Computed values

Ga5P4Sb (Cm), (010) surface, 3.9 Å film; SevenNet-0 (machine-learned potential); E_surf: 0.48 J/m2
SrMgZn2Si2 (P-3m1), (11-20) surface, 8.4 Å film; HSE06 hybrid DFT (remark: doubtful: it includes the strain energy of another functional's geometry); E_surf: 0.70 J/m2
BaAuSn3 (I4mm), (100)-oriented surface, slab thickness = 5.0 Å; HSE06 hybrid DFT; near-Fermi-level density of states (DOS, window half-width ≈ 0.2 eV): 0.567 states/eV per atom
ZrIr (Cmcm), (001)-oriented surface, slab thickness = 8.6 Å; r²SCAN+SOC; near-Fermi-level density of states (DOS, window half-width ≈ 0.2 eV): 0.723 states/eV per atom